Calculated properties

| formula | symmetry | experimental value | functional | remark | formation energy per atom [eV atom⁻¹] |
|---|---|---|---|---|---|
| Sn4AuNi | P4/mmm | - | r2SCAN | - | -0.06 |
| GaAlAu4Ba2Ge2 | C222 | - | PBEsol | - | -0.56 |
| Ga6InP7 | Imm2 | - | PBEsol | - | -0.37 |
| Tl3La3S3Te2Se | Cm | - | PBEsol | - | -1.35 |
| Rb2SnBrCl3I2 | Fmm2 | - | HSE06 | - | -1.36 |
| HfTiSe4 | P21 | - | MS0 | - | -1.12 |
| GeBiTe2Se | C2 | - | rVV10 | - | -0.19 |
| Ga4BP4Sb | R3m | - | PET-OMAD-S (machine-learned potential) | - | -0.11 |
| Cu2Ni3La | Cmmm | Cu2Ni3La (P6/mmm): formation enthalpy = -128.3 kJ/mol (298 K) | r2SCAN+rVV10 | - | -0.21 |
| SnPb4Te5 | Immm | - | PET-OMat-S (machine-learned potential) | - | -0.39 |
| In6P3As2Sb | P-4m2 | - | r2SCAN | - | -0.33 |
| Ni2Pt2GeSi | P4mm | - | r2SCAN | - | -0.51 |
| Mo6Ta2Nb | P-31m | - | PET-OMat-S (machine-learned potential) | - | -0.10 |
| Bi4Mg4Rb2KCs | I4mm | - | AM05 | - | -0.45 |
| Sr3ZnN | Pm-3m | - | mBEEF | - | -0.36 |
| Li2Ti | P6/mmm | - | PBEsol | - | 0.39 |
| Bi2Ca2RbCs | P4mm | - | PET-MAD-S 1.6 (machine-learned potential) | - | -0.92 |
| NbWVC3 | Imm2 | - | r2SCAN | - | -0.36 |
| AgMo | Amm2 | - | r2SCAN | - | 0.52 |
| NbHfP2 | R3m | - | MACE-MPA-0 (machine-learned potential) | - | -1.04 |
| Bi2Au3La3SbH3 | R3 | - | PBEsol+D3(BJ) | doubtful: it includes the strain energy of another functional's geometry | -0.68 |
| Cs2Te5 | C2/m | - | r2SCAN+SOC | doubtful: it includes the strain energy of another functional's geometry | -0.68 |
| Al2MgGeN4 | I-42m | - | LDA | doubtful: it includes the strain energy of another functional's geometry | -1.27 |
| IrMo3Ti4 | Pmmm | - | LDA | doubtful: it includes the strain energy of another functional's geometry | -0.36 |